DFT results

formula; symmetry; system; theory; remark; result
Mg diffusion in bulk Mo; -; -; r²SCAN; this method missed its lab check; Q = E_f + Em (E_f = 0 if no defect must form) 4.32 eV
F⁻ attack on the germanium model cluster GeH2(GeH3)-GeH3 with Ge–Ge bond rupture in aqueous solution; -; with 4 extra water molecules treated explicitly, 1 mol L⁻¹ etchant, direct pathway involving no adduct; ωB97M-V/SMD//B3LYP-D4; this method missed its lab check; "electronic energy of the reactant complex relative to the isolated reactants -24.5 kJ/mol; electronic energy of the first intermediate relative to the separated reactants (with the bond broken and a new group on the center) 73.3 kJ/mol; E_elec rel. to isolated reactants (2nd intermediate, bond broken, new group on centre) 77.6 kJ/mol; electronic energy of TS3 (H transfer) relative to the separated reactants 110.9 kJ/mol; relative electronic energy of the product complex (separated reactants set to zero) 20.4 kJ/mol"
RuCp2 adsorbed on bare 4H-SiC(11-20); -; 0.93 intact molecules per nm²; rev-vdW-DF2//r²SCAN+rVV10; "the same calculation in r2SCAN+rVV10 missed its lab check; partly dissociated, with a bond stretched by over 18%"; E_slab+ads − E_slab − E_ads,free -3.07 eV
Ir(111) with a quarter monolayer of O adsorbed at fcc hollows in a (2×2) pattern; -; Si atom (bonded to 2 Cl, and to O and Ir of the surface) of intact adsorbed SiCl2, surface concentration Γ = 0.98 nm⁻²; PBEsol ΔSCF on r²SCAN+rVV10 geometries; "its lab check passed, but had no case like this; a bond of the surface opens"; Si 2p3/2 BE (vs. EF, one-point calibration to experiment) 100.68 eV
the reaction SiH3N(CH3)2* → N(CH3)2* + SiH3* on Ni-terminated δ-Ni2Si(100) (axes b < a < c) precovered with 5.7 CO per nm²; -; 1.05 nm² cell; harmonic transition-state theory on rev-vdW-DF2; "this method missed its lab check on clean surfaces' barriers; the layer rearranges into a higher form than its reference, and a lower one may exist; only an estimate, as no saddle converged; may be too fast, as any rise to the separated fragments isn't counted"; log10(reaction probability per collision from the gas) at 300 °C, site blocking by the layer ignored -0.3
N diffusion from a deeper to a shallower site at Si/Ti-terminated TiSi(210); -; axes b < c < a, the most weakly bound atom of an adsorbed layer of 5.1 N atoms/nm² (5 per cell), with the others left on the surface, from its most stable site 2.15 to 4.3 Å deep to that up to 2.15 Å deep; BEEF-vdW + harmonic transition-state theory on rescaled rev-vdW-DF2 geometries and vibrations; not checked against measurements; "log10 of the rate coefficient in 1/s at 200 °C 1.6; log10 of the rate coefficient in 1/s at 300 °C 3.6; log10 of the rate coefficient in 1/s at 400 °C 4.9"
hydroxylated monoclinic HfO2(-111), with 2.3 terminal OH and 2.3 bridging OH per nm²; -; "reaction O-H* + O-WF5* → (O)2WF4* + HF (later ligand exchange; following O-H* + WF6 → O-WF5* + HF; the grafted W is bonded to two O of the surface), 1.31 nm² cell"; r²SCAN+rVV10; -; "saddle-point distance R(H···F) of the bond formed in the reaction 1.01 Å; TS bond length of the scissile O-H bond 1.41 Å; TS bond length of the scissile W-F bond 2.77 Å"
initially clean asymmetric-dimer Si(100)-p(2×2) with Br added to a coverage of 3.4 × 10¹⁴ atoms/cm²; -; recoil ejection of SiBr from the surface, single 17.28 eV recoil event, entire SiBr fragment knocked perpendicularly away from the surface, initially held by 3 Si–Si bonds with its Si atom 2.08 Å lower than the highest atom, lateral cell area 1.18 nm², 0 K; r²SCAN molecular dynamics; -; "magnetization integrated over the atomic spheres of the SiBr at 77.08 fs 0.24 μ_B; magnetization integrated over the atomic spheres of the SiBr at 90.42 fs 0.27 μ_B; magnetization integrated over the atomic spheres of the SiBr at 103.6 fs 0.29 μ_B"
SiHCl3(ads) → SiHCl2(ads) + Cl(ads) on Si-terminated IrSi(011), axes b < a < c, at an Si precoverage of 7.6 nm⁻²; -; 1.57 nm² of surface per periodic cell; rev-vdW-DF2; "this method missed its lab check on clean surfaces' barriers; the clean surface's value is doubtful; the saddle is mainly another motion than the bond's breaking"; change in apparent activation energy relative to the clean surface, both measured from the gas phase 0.27 eV
monoclinic (P21/c) Hf0.5Zr0.5O2 with Mg on 6.25% of the cation sites and compensating vacancies on 3.12% of the O sites; -; clamped to the polar phase's (001) plane at -2% biaxial strain, in its own lowest orientation, one quasi-random Hf15Zr15Mg2O62 cell; GGA-PBEsol; not checked against measurements; energy relative to the polar orthorhombic Pca2_1 film -42.9 meV per formula unit
hydrogenated amorphous silicon carbide (a-SiC:H, 42 at.% H, Si40C44H60 cell); -; reaction Si-CH3 + HBr → Si-Br + CH4 of one molecule with one Si-CH3 bond, a single Si–C bond of 1.87 Å picked for a low-lying TS, where the attacked Si has 1 H and 3 C neighbours and the leaving C has 3 H and 1 Si, inclined at 107°, 112° and 114° to the bond; transition-state theory on r²SCAN+rVV10; "not checked against measurements; the glass is a bond-switching model; a higher saddle may lie on the way; no tunnelling or back reaction"; lg A at 900 °C (prefactor A in s⁻¹, incl. ZPVE contribution) 13.0
zincblende GaP; -; point defect Sb_Ga, spin-polarized, total moment 1 μB at charge state +1 and 0 μB at charge state 0; r²SCAN; such barriers missed their lab check, and real ones can be far lower; "classical barrier for hole capture at charge state 0 (configuration-coordinate diagram) 0.81 eV; activation barrier for capture of a hole at charge 0, Marcus model 0.86 eV"
rutile-phase TiO2; -; (101) film at 0% biaxial strain, space group I212121, the ideal rutile cell's axes; GGA-PBEsol; "the same calculation in r2SCAN+rVV10 missed its lab check; its symmetry isn't settled; r2SCAN+rVV10 missed a lab check of how strain shifts anatase's soft mode; undoped rutile TiO2 comes out much too soft"; "Δε_soft/ε_ion along a 0.92; relative contribution of the soft mode to the lattice dielectric constant along b 0.93"
amorphous In-Ga-Zn oxide (In:Ga:Zn = 2:1:3); -; O atom (neighbours Zn at 1.95 Å (which has 4 O), Zn at 1.98 Å (4 O), Zn at 1.98 Å (4 O), Zn at 2.04 Å (4 O)), defect-free, quenched sample 4; LAK ΔSCF on r²SCAN geometries; "not checked against measurements; a learned potential made the glass"; O 1s core-level binding energy shift relative to the O average in the defect-free film 0.14 eV
2H-AlN; -; S_N–Ti_Al, charge +1, spin 1/2, about Cs symmetry, nucleus: Ti with 4 N at 1.91 to 2.38 Å and 1 S at 2.36 Å, part of the defect and with the most spin; PBEsol on HSE06 geometries; "transition-metal guests' couplings missed their lab check; much of the isotropic part may be the PAW potential's error; the orbital term is left out, and may be large"; A_iso(⁴⁷Ti) 27.7 MHz
θ-Al2O3; -; Ga_Al–Si_Al, charge 0, spin 1/2, on the Al site with 4 O at a mean 1.77 Å and the Al site with 4 O at a mean 1.77 Å, about C1 symmetry, nucleus: O with 1 Si at 1.68 Å and 2 Al at 1.90 to 1.95 Å, 1.68 Å from the atom with the most spin; PBEsol on HSE06 geometries; this charge is never the stable one; "a_iso(¹⁷O) -88.9 MHz; A_dip(¹⁷O) (A∥ = A_iso + 2A_dip) -6.24 MHz; spin density integrated over the atom's Voronoi cell 0.056 electrons"
low quartz (SiO2); -; F_O–S_O, charge 0, spin 1/2, about C1 symmetry, nucleus: O with 2 Si at 1.61 to 1.62 Å, 1.62 Å from the atom with the most spin; HSE; this charge is never the stable one; "oxygen-17 hyperfine interaction tensor eigenvalue closest to zero -54.7 MHz; ¹⁷O principal hyperfine coupling constant (middle by magnitude) -56.2 MHz; oxygen-17 hyperfine interaction tensor eigenvalue farthest from zero -87.4 MHz; core-polarisation term of the isotropic ¹⁷O HFCC 7.21 MHz"
the third transition state in the aqueous cleavage of the Si-Si bond of Si(SiH3)F2-SiH3 (a cluster model of silicon) by HF2⁻; -; "4 further explicit waters, etchant at 1 mol/L, associative path; at this point: Si-Si breaks"; B3LYP-D4/C-PCM; -; "length of the Si–Si bond to the leaving group 3.108 Å; abs(ν_imag) 109 cm^-1"
hexagonal La2O3; P-3m1, #164; point defect O_i, μ_tot(q = 0) = 0 μB, μ_tot(q = -1) = 1 μB, q = -1 in a metastable atomic configuration; DD-r²SCAN; "one charge is never the lowest (negative U); the host also self-traps holes; such values missed their lab check"; vertical luminescence energy for valence-band hole capture, initial defect charge -1 4.41 eV
the aqueous equilibrium [Pb(C6H5N3)(H2O)4]²⁺ + H2O ⇌ [Pb(C6H4N3)(H2O)5]⁺ + H⁺; -; ligand, in any protonation state: benzotriazole; r²SCAN-D4/SMD//B3LYP-D4 with no outer waters and a literature proton hydration energy; "the same calculation in ωB97M-V/SMD missed its lab check; the method's mean absolute error on like measurements is 4.0 log units"; acidity constant pK_a at 25 °C 4.7
interstitial hydrogen near the interface between amorphous Al2O3 and the underlying amorphous SiO2; -; on the a-Al2O3 side, 2.6 Å from interface 1, bonds: 1 O at charge +1, 2 Al at charge -1; HSE; one site in one model; "total spin magnetic moment (q = +1) 0.00 μ_B; shortest bond length of the H atom, to O, charge state +1 0.983 Å; IAO charge of the H atom, charge state +1 0.38 e"
bare (0001) β-Si3N4; -; "C atom (in C5H5Mg; bonded to H, 2 C and Mg; one of 2 alike) of reacted MgCp2 (split into C5H5Mg (on N and Si) and C5H5 (on Si)), surface concentration Γ = 0.67 nm⁻²"; r²SCAN ΔSCF on r²SCAN+rVV10 geometries; "not checked against measurements; the surface is metastable, as it has a lower form; other products may be lower"; "C 1s binding energy shift relative to C bonded to H, 2 C and Mg in gas-phase MgCp2 0.23 eV; initial-state term of the C 1s core-level shift versus C with H, 2 C and Mg neighbours in MgCp2 vapour 1.60 eV; final-state (screening) contribution to the C 1s binding-energy shift relative to C bonded to H, 2 C and Mg in gaseous MgCp2 -1.37 eV"
Na-doped ZnTe (F-43m, 6.25% of Zn sites substituted, 1.1×10²¹ cm⁻³); -; periodically repeated neutral impurity, at the pure host's r2SCAN+rVV10 lattice constants, SOC not included; LAK on r²SCAN geometries; not checked against measurements; "ΔE_VBM (doped minus undoped, host cores aligned) 0.113 eV; Bloch character retained by the valence band edge 94 %; fraction of the valence band edge state on sodium 0.2 %; host-core-aligned shift of the conduction band minimum (CBM) with doping 0.133 eV; unfolded weight at the conduction band edge Ec 87 %; projection of the CBM state onto Na 0.1 %"
SiMe3(NHSiMe3) adsorbed on Ge(100)-(2×1), with one OH and one H on each dimer, and every OH on the same side of the row; -; coverage 0.78 per nm², intact; r²SCAN+rVV10; not checked against measurements; E_slab+ads − E_slab − E_ads,free -0.92 eV
precursor complex for the gas-phase InF3 + SiHCl → In(SiHClF)F2 insertion; -; in the singlet electronic state; PBE0-D3(BJ)//ωB97X-D3(BJ); not checked against measurements; relative enthalpy at 298 K (vs. separated reactants) -167.6 kJ/mol
SiO2 (nitrided) on SiC (4H polytype, polar planes); -; "C atom (bonded to 2 H at 1.08 to 1.10 Å and 2 Si at 1.94 to 1.98 Å; bonded to the added H; 0.7 Å into the amorphous SiO2 from the interface at the Si face (0001) of 4H-SiC) at interstitial H (charge 0; spin moment 1 μB; 1.1 Å into the amorphous SiO2 from the interface at the Si face (0001) of 4H-SiC) in a stack"; r²SCAN ΔSCF on HSE06 geometries; "atoms' shifts narrowly missed their lab check; one small model of the interface; the mean of any spin-split line; includes this model's interface dipole"; C 1s binding energy minus its average over interior sites of the 4H-SiC without the defect 0.16 eV
amorphous ternary oxide containing gallium and zinc in a mole ratio of 2 to 1; -; Zn atom (bonded to 4 O at 1.91 to 2.11 Å), undefected host, quenched structure no. 7; LAK on r²SCAN geometries; "such values missed their lab check; a learned potential made the glass"; electric quadrupole interaction constant C_Q(⁶⁷Zn) 34.3 MHz
amorphous ternary oxide containing indium and zinc in a mole ratio of 1 to 5; -; "Zn atom (bonded to 5 O; 3.95 Å from the defect) at an O vacancy holding one H (charge -1; as H on metal; the missing O was bonded to 1 In and 3 Zn; nearest metals Zn at 1.9 Å, Zn at 2.0 Å, Zn at 2.1 Å, In at 2.6 Å and Zn at 3.1 Å)"; HSE06 on r²SCAN geometries; "such values missed their lab check; a learned potential made the glass; metals trap two of the electrons, and in HSE06 such forms are almost never as stable as charge +1"; electric quadrupole interaction constant C_Q(⁶⁷Zn) 19.1 MHz
single Nb adatom at a square-microfacet (A-type) step on the Ni(111) surface; -; -; RPBE; "the same calculation in r2SCAN+rVV10 missed its lab check on metal adatoms; one such structure, met by chance"; adsorption energy from the free atom, once it has entered or rearranged the surface -6.416 eV
the reaction SiCl2* → SiCl* + Cl* on Mo/Si-terminated tetragonal MoSi2(110); -; -; rev-vdW-DF2; not checked against measurements; reaction energy for separately adsorbed reactants and products -0.30 eV
a 6-atom Zn cluster on Al(111); -; unreacted with the surface; r²SCAN+rVV10; "this method missed its lab check; a larger cell may hold a lower, longer shape"; E(heaped or upright) − E(flat-lying) 0.18 eV
amorphous ternary oxide containing indium and gallium in a mole ratio of 2 to 1; -; "O atom (of a hydroxyl; neighbours In at 2.17 Å (which has 6 O), In at 2.19 Å (6 O), In at 2.24 Å (6 O); H at 1.013 Å; 1.01 Å from the defect) at interstitial H (charge +1; as a hydroxyl; nearest metals In at 2.4 Å, In at 2.6 Å, In at 2.7 Å, In at 2.7 Å and Ga at 2.9 Å), spectrum broadened by 1 eV, photon energies calibrated using the experimental ZnO peak"; r²SCAN with half a core hole; "not checked against measurements; a learned potential made the glass"; "O K-edge absorption intensity at the top of peak 1 of 4 (as a cross section) 0.68 Mb; oxygen K-edge photoabsorption cross section at peak 2 of 4 0.95 Mb; photoabsorption cross-section σ at the 3rd of 4 O K-edge peaks 1.33 Mb; O K-edge XAS peak cross-section (peak 4 of 4) 0.36 Mb"